r2SCAN + harmonic transition-state theory predicts that an extra H atom in amorphous Ru80P20 (mean over cells, no tunneling) (remark: this method missed its lab check on diffusion barriers; for H in metallic glasses such barriers are mostly above the measured ones; a learned potential made the glass; may be off by several orders of magnitude) has a log10 diffusivity (m²/s, 25 °C) of -18.4, a log10 diffusivity (m²/s, 100 °C) of -16.0 and a log10 diffusivity (m²/s, 400 °C) of -11.8.
PBEsol + harmonic transition-state theory on rescaled r2SCAN geometries and vibrations predicts that diffusion of interstitial I in Ti2N in P42/mnm, tetragonal (in the slowest direction, within the (001) plane) (remark: not checked against measurements; the lowest interstitial has a host atom off its site, which may take a high barrier to reach; in the undisturbed crystal it would dissolve less, bind to vacancies more strongly and perhaps move faster; the small cell strains the interstitial, raising its energy; the small cell strains the saddle, raising its energy; one saddle of the network is mostly a move of host atoms, with an assumed prefactor; most of the impurity would be trapped at vacancies, so a measured diffusivity would be lower; reaching this path from the most stable site may cost more) has a log₁₀ D (D in m²/s) at 100 °C of -35.9, a log₁₀ D (D in m²/s) at 400 °C of -22.8, a log₁₀ D (D in m²/s) at 800 °C of -16.8, a diffusion activation energy Q (from the slope of the Arrhenius plot at 400 °C) of 2.16 eV and a base-10 logarithm of the Arrhenius prefactor for diffusion in m²/s at 400 °C of -6.7.
PBEsol + harmonic transition-state theory on rescaled r2SCAN geometries and vibrations gives diffusion of interstitial P in IrSi in Pnma, orthorhombic (at rest P takes a site of Si and pushes that atom out, in the slowest direction, along [001]) (remark: not checked against measurements; the lowest interstitial has a host atom off its site, which may take a high barrier to reach; in the undisturbed crystal it would dissolve less, bind to vacancies more strongly and perhaps move faster; one saddle of the network is mostly a move of host atoms, with an assumed prefactor; one hop wasn't confirmed by a DFT saddle, so a barrier may be higher; most of the impurity would be trapped at vacancies, so a measured diffusivity would be lower) a log₁₀ D (D in m²/s) at 100 °C of -26.6, a log₁₀ D (D in m²/s) at 400 °C of -17.7, a log₁₀ D (D in m²/s) at 800 °C of -13.7, a diffusion activation energy Q (from the slope of the Arrhenius plot at 400 °C) of 1.46 eV and a base-10 logarithm of the Arrhenius prefactor for diffusion in m²/s at 400 °C of -6.8.
RPBE + harmonic transition-state theory on rescaled r2SCAN geometries and vibrations predicts that diffusion of interstitial S in TaN in P-6m2, hexagonal (at rest S takes a site of N and pushes that atom out, in the slowest direction, along [001]) (remark: not checked against measurements; the small cell strains the interstitial, raising its energy; the small cell strains the saddle, raising its energy; a lower path may have been missed; most of the impurity would be trapped at vacancies, so a measured diffusivity would be lower) has a log₁₀ D (D in m²/s) at 100 °C of -84.0, a log₁₀ D (D in m²/s) at 400 °C of -49.7, a log₁₀ D (D in m²/s) at 800 °C of -33.8, a diffusion activation energy Q (from the slope of the Arrhenius plot at 400 °C) of 5.70 eV and a base-10 logarithm of the Arrhenius prefactor for diffusion in m²/s at 400 °C of -7.0.
r2SCAN + harmonic transition-state theory gives diffusion of interstitial Br in TiAl in P4/mmm, tetragonal (in the slowest direction, within the (001) plane) (remark: not checked against measurements; run without spin, though r2SCAN would give the crystal moments; most of the impurity would be trapped at vacancies, so a measured diffusivity would be lower) a log₁₀ D (D in m²/s) at 100 °C of -29.4, a log₁₀ D (D in m²/s) at 400 °C of -19.0, a log₁₀ D (D in m²/s) at 800 °C of -14.1, a diffusion activation energy Q (from the slope of the Arrhenius plot at 400 °C) of 1.74 eV and a base-10 logarithm of the Arrhenius prefactor for diffusion in m²/s at 400 °C of -5.9.
RPBE + harmonic transition-state theory on rescaled r2SCAN geometries and vibrations predicts that diffusion of interstitial He in Ni2Al3 in P-3m1, trigonal (in the slowest direction, along [001]) (remark: not checked against measurements) has a log₁₀ D (D in m²/s) at 100 °C of -56.1, a log₁₀ D (D in m²/s) at 400 °C of -33.2, a log₁₀ D (D in m²/s) at 800 °C of -22.6, a diffusion activation energy Q (from the slope of the Arrhenius plot at 400 °C) of 3.80 eV and a base-10 logarithm of the Arrhenius prefactor for diffusion in m²/s at 400 °C of -4.7.
r2SCAN + harmonic transition-state theory gives diffusion of interstitial P in Ta in Im-3m, cubic (remark: not checked against measurements; most of the impurity would be trapped at vacancies, so a measured diffusivity would be lower) a log₁₀ D (D in m²/s) at 100 °C of -19.3, a log₁₀ D (D in m²/s) at 400 °C of -13.4, a log₁₀ D (D in m²/s) at 800 °C of -10.7, a diffusion activation energy Q (from the slope of the Arrhenius plot at 400 °C) of 0.99 eV and a base-10 logarithm of the Arrhenius prefactor for diffusion in m²/s at 400 °C of -6.0.
PBEsol + harmonic transition-state theory on rescaled r2SCAN geometries and vibrations predicts that diffusion of interstitial P in MoSi2 in I4/mmm, tetragonal (on the way P takes a site of Si and pushes that atom out, in the slowest direction, within the (001) plane) (remark: not checked against measurements; most of the impurity would be trapped at vacancies, so a measured diffusivity would be lower) has a log₁₀ D (D in m²/s) at 100 °C of -27.6, a log₁₀ D (D in m²/s) at 400 °C of -18.2, a log₁₀ D (D in m²/s) at 800 °C of -13.8, a diffusion activation energy Q (from the slope of the Arrhenius plot at 400 °C) of 1.55 eV and a base-10 logarithm of the Arrhenius prefactor for diffusion in m²/s at 400 °C of -6.5.
PBEsol + harmonic transition-state theory on rescaled r2SCAN geometries and vibrations predicts that diffusion of interstitial N in TaSi2 in P6222, hexagonal (in the fastest direction, within the (001) plane) (remark: not checked against measurements; a lower path may have been missed) has a log₁₀ D (D in m²/s) at 100 °C of -16.8, a log₁₀ D (D in m²/s) at 400 °C of -12.2, a log₁₀ D (D in m²/s) at 800 °C of -10.0, a diffusion activation energy Q (from the slope of the Arrhenius plot at 400 °C) of 0.77 eV and a base-10 logarithm of the Arrhenius prefactor for diffusion in m²/s at 400 °C of -6.5.